Calculated properties

Si vacancy with added H near the interface of SiO2 on Si0.75Ge0.25(001) strained to Si, 3.5 Å from interface 1 on the Si0.75Ge0.25 side
functional: TASK
remark: one site in one model; one charge is only metastable; the defect moves or rebonds away from this site; the same calculation in HSE06 missed its lab check
+1/0 trap level above the Si0.75Ge0.25 valence band edge: -0.42 eV

an O vacancy near the interface of HfO2/SiO2 on Si0.75Ge0.25(001) strained to Si, 1.3 Å into the amorphous SiO2 from interface 1, the upper (001) face of Si0.75Ge0.25 against SiO2, at a site bonded to 2 Si
functional: TASK
remark: one site in one model; one charge is only metastable; not converged with the cell's size; the same calculation in HSE06 missed its lab check
+2/+1 trap level above the Si0.75Ge0.25 valence band edge: -0.23 eV
+2/0 trap level above the Si0.75Ge0.25 valence band edge: -0.88 eV
+1/0 trap level above the Si0.75Ge0.25 valence band edge: -1.54 eV

Pt on Si's site near the interface of pseudomorphic Si0.75Ge0.25 on Si(001), 1.9 Å into the Si from interface 1, at a site bonded to 4 Si
functional: HSE06 hybrid DFT
remark: one site in one model
+1/0 trap level above the Si0.75Ge0.25 valence band edge: 0.03 eV
Ec − E(+1/0), Si0.75Ge0.25: 0.89 eV
trap energy ET − EV for the +1/0 transition, referenced to the Si valence band: 0.29 eV
energy from the +1/0 defect level up to the conduction band minimum of silicon: 0.84 eV
0/-1 trap level above the Si0.75Ge0.25 valence band edge: 0.63 eV
Ec − E(0/-1), Si0.75Ge0.25: 0.28 eV